Computed values

Formula  Symmetry  System  Functional  Remark  Result
diamond (C)  -  substitutional B neighboring substitutional S, charge 0, spin 1/2, about Cs symmetry, nucleus: S with 3 C at 1.70 to 1.76 Å and 1 B at 1.72 Å, part of the defect and with the most spin  HSE06  the sign means little, as η is near 1  ³³S nuclear quadrupole coupling constant 16.9 MHz; η 0.96
alpha-quartz SiO2  P3221  S on O's site next to Zr on Si's site, charge +3, spin 1/2, about C1 symmetry, nucleus: S with 1 O at 1.58 Å and 1 Si at 2.34 Å, part of the defect and with the most spin  r2SCAN on HSE06 geometries  the sign means little, as η is near 1  ³³S nuclear quadrupole coupling constant 36.0 MHz